Task: estimate the ωB97X-D3(BJ) result for the vapor-phase conversion of IrH(PF3)3 into IrH2Cl(PF3)3 via HCl oxidative addition.
Answer: ΔS of reaction at 1 bar and 298 K -153.5 J/(mol K) and ΔZPE_rxn 11.7 kJ mol⁻¹

Task: estimate the ωB97X-D3(BJ) result for the gas-phase reaction Ru(dmpd)2 + Si(OH)(NH2)3 → Ru(OSi(NH2)3)(dmpd) + Hdmpd (second reactant: a molecular model of a silanol on nitride; surface modeled: silicon nitride; Hdmpd: 2,4-dimethyl-1,3-pentadiene, dmpd: 2,4-dimethylpentadienyl) (remark: the new group bends back onto the metal, which a surface may not allow).
Answer: ΔS of reaction at 1 bar and 298 K 47.9 J/(mol K) and ΔZPE_rxn -3.1 kJ mol⁻¹

Q: What does ωB97X-D3(BJ) give for SiHCl3 + In(CH3)3 → SiCl3CH3 + InH(CH3)2 (gas-phase ligand exchange)?
A: The ΔS of reaction at 1 bar and 298 K is -14.8 J/(mol K) and the ΔZPE_rxn is -1.9 kJ mol⁻¹.

Q: What does ωB97X-D3(BJ) give for WH3(O)F + AlH3 → WH4(O) + AlH2F (gas-phase ligand exchange)?
A: The ΔS of reaction at 1 bar and 298 K is 17.5 J/(mol K) and the ΔZPE_rxn is 0.3 kJ mol⁻¹.

Task: estimate the ωB97X-D3(BJ) result for the formation of W(SiCl2CH3)(CH3)5 from W(CH3)6 and SiCl2 via gas-phase insertion.
Answer: ΔS of reaction at 1 bar and 298 K -179.2 J/(mol K) and ΔZPE_rxn 9.4 kJ mol⁻¹

Task: estimate the ωB97X-D3(BJ) result for the gas-phase protolysis WOF4 + CH3C(O)OH → WO(CH3C(O)O)F3 + HF.
Answer: ΔS of reaction at 1 bar and 298 K -28.1 J/(mol K) and ΔZPE_rxn -7.4 kJ mol⁻¹

Task: estimate the ωB97X-D3(BJ) result for Ta(C2H5)F4 + Zn(C2H5)2 → Ta(C2H5)2F3 + Zn(C2H5)F (gas-phase ligand exchange).
Answer: ΔS of reaction at 1 bar and 298 K -3.0 J/(mol K) and ΔZPE_rxn 0.5 kJ mol⁻¹

Q: What does ωB97X-D3(BJ) give for the protonolysis reaction TiH3F(g) + H2(g) → TiH4(g) + HF(g)?
A: The ΔS of reaction at 1 bar and 298 K is 9.6 J/(mol K) and the ΔZPE_rxn is 4.6 kJ mol⁻¹.

Task: estimate the ωB97X-D3(BJ) result for the gas-phase protolysis SiH3N(CH3)2 + CH3C(O)OH → SiH2(N(CH3)2)(OC(CH3)(O)) + H2.
Answer: ΔS of reaction at 1 bar and 298 K -57.5 J/(mol K) and ΔZPE_rxn -16.2 kJ mol⁻¹

Q: What does ωB97X-D3(BJ) give for the gas-phase oxidative addition CuCp + SiH2Cl2 → Cu(SiH2Cl)CpCl (remark: a species has a lower, rearranged form; the bond is only partly broken in the product)?
A: The ΔS of reaction at 1 bar and 298 K is -153.8 J/(mol K) and the ΔZPE_rxn is 5.1 kJ mol⁻¹.

Q: What does PBE0-D3(BJ) give for the gas-phase reaction Sc(OtBu)3 + NH3 → Sc(NH2)(OtBu)2 + tBuOH (remark: not checked against measurements)?
A: The reaction entropy ΔS_r (298 K, 1 bar) is 13 J/(mol K).

Task: estimate the ωB97X-D3(BJ) result for the gas-phase protolysis SiH2I2 + CH3C(O)OH → SiH2IOC(CH3)(O) + HI.
Answer: ΔS of reaction at 1 bar and 298 K -17.9 J/(mol K) and ΔZPE_rxn -12.4 kJ mol⁻¹

Q: What does ωB97X-D3(BJ) give for the gas-phase addition WO2Cl2 + SiH3N(CH3)2 → WO(N(CH3)2)(SiH3O)Cl2?
A: The ΔS of reaction at 1 bar and 298 K is -163.9 J/(mol K) and the ΔZPE_rxn is 4.9 kJ mol⁻¹.

Task: estimate the ωB97X-D3(BJ) result for the gas-phase protolysis SiH2I2 + CH3CH2OH → SiH2IOCH2CH3 + HI.
Answer: ΔS of reaction at 1 bar and 298 K -12.6 J/(mol K) and ΔZPE_rxn -10.7 kJ mol⁻¹

Q: What does ωB97X-D3(BJ) give for the gas-phase ligand exchange Ir(acac)(cod) + Al(CH3)3 → Ir(CH3)(cod) + Al(acac)(CH3)2 (acac: acetylacetonate, cod: 1,5-cyclooctadiene)?
A: The ΔS of reaction at 1 bar and 298 K is 12.5 J/(mol K) and the ΔZPE_rxn is 0.5 kJ mol⁻¹.

Task: estimate the ωB97X-D3(BJ) result for Sc(N(CH3)2)3 + OH → Sc(CH3NCH2)(N(CH3)2)2 + H2O in the gas phase.
Answer: ΔS of reaction at 1 bar and 298 K 19.2 J/(mol K) and ΔZPE_rxn -0.6 kJ mol⁻¹